{"compound": "K₂S₂", "space_group": "P-62m", "method": "HSE06", "computed least direct gap [eV]": 2.95}
{"compound": "As₂Nb₃Se₅", "space_group": "I4mm", "method": "HSE06", "net magnetic moment [μB per atom]": 0.00}
{"compound": "H₄Lu₄N", "space_group": "P3m1", "method": "r²SCAN+rVV10", "volume [Å³ per atom]": 12.9}
{"compound": "GaNaO₂", "space_group": "I-42d", "method": "r²SCAN", "static dielectric constant": 7.1}
{"compound": "IrRuSc₂", "space_group": "Fm-3m", "method": "isotropic Eliashberg theory in r²SCAN", "superconducting temperature by isotropic Eliashberg theory in r2SCAN [K]": 0.0}
{"compound": "PoSnTh₂", "space_group": "P6₃/mmc", "method": "r²SCAN", "computed band gap [eV]": 0.00}
{"compound": "Cu₂MgS₄Ti", "space_group": "P-42m", "system": "temperature: 300", "method": "Boltzmann equation in PET-MAD, on a structure that the potential relaxed and DFT didn't", "share of the lattice thermal conductivity that is tunnelling between modes at 300 K by the Boltzmann equation in a learned potential [%]": 2, "share of the heat-carrying phonons' scattering that is by four-phonon collisions at 300 K by the Boltzmann equation in a learned potential [%]": 11, "free path beyond which half of the heat is carried at 300 K by the Boltzmann equation in a learned potential [nm]": 103.1}
{"compound": "La₃N₆V₂", "space_group": "I4/mmm", "method": "r²SCAN", "phonon-limited resistivity at 300 K along the best direction in r2SCAN [μΩ cm]": 49.58, "ratio of the highest to the lowest resistivity by direction in r2SCAN": 20.16, "phonon-limited resistivity at 77 K by Ziman's formula in r2SCAN [μΩ cm]": 6.42, "rise of the phonon-limited resistivity with temperature at 300 K in r2SCAN [% per K]": 0.437, "Drude lifetime of the electrons at 300 K in r2SCAN [fs]": 10.0, "plasma energy in r2SCAN [eV]": 2.60}
{"compound": "Br₂Li₅S₄Ta", "space_group": "Amm2", "method": "r²SCAN", "density [g/cm³]": 3.27, "energy above competing phases [meV/atom]": 44, "cohesive energy [eV/atom]": 3.99}
{"compound": "Hf2TeSe", "space_group": "P4mm", "method": "r²SCAN+rVV10", "net magnetic moment [μB per atom]": 0.00}
{"compound": "Ba₂Br₆Ge", "space_group": "P31m", "method": "r²SCAN, of the electrons alone, at long wavelengths", "birefringence": 0.049, "refractive index": 2.000}
{"compound": "In₆Pb₃Sr₂Te₅", "space_group": "P4/mmm", "method": "r²SCAN+rVV10", "volume [Å³ per atom]": 32.3}